- a free-standing (100) film of 7 cation layers cut from antipolar orthorhombic (Pbca) ZrO2, indexed on a 10.1 × 5.3 × 5.1 Å cell, bare: HSE06 on r2SCAN+rVV10 geometries (remark: this method missed its lab check; the k-mesh can miss a band edge) ionisation energy (from the bulk band edge, face with the higher vacuum level) 8.55 eV, ionisation energy (from the bulk band edge, face with the lower vacuum level) 8.45 eV
- a free-standing (111) film of 5 cation layers cut from polar orthorhombic (Pca21) Hf0.5Zr0.5O2, polar axis c, Hf and Zr in alternate planes, at -3% biaxial strain, bare, faces named by its polarization as cut: one-shot HSE06 on r2SCAN+rVV10 orbitals and geometries (remark: not checked against measurements; the film left that phase as it relaxed, and what it became depends on the search; the k-mesh can miss a band edge) ionisation energy (polarization's positive face) 8.20 eV, ionisation energy (polarization's negative face) 7.82 eV, electron affinity (polarization's positive face) 2.56 eV, electron affinity (polarization's negative face) 2.19 eV, calculated band gap (counting any surface states) 5.64 eV
- substrate-free HfO<sub>2</sub> film 6 cation layers thick, cut parallel to the (110) plane of the tetragonal P42/nmc crystal, indexed on a 3.6 × 3.6 × 5.2 Å cell, with 2 × (O added as a peroxide) on each face per 26 Å² cell: r2SCAN+rVV10 (remark: not checked against measurements; the k-mesh can miss a band edge) ionisation energy (mean of both faces) 7.20 eV, electron affinity (mean of both faces) 3.73 eV, calculated band gap (counting any surface states) 3.47 eV